crystal; space group; method; remark; V/N [A^3/atom]
Mn2SSe; P3m1; DFT-PBEsol; not the ground state; 23.0
SrCuSb; P6_3/mmc, No. 194; PET-MAD-S 1.6 (machine-learned potential); -; 26.1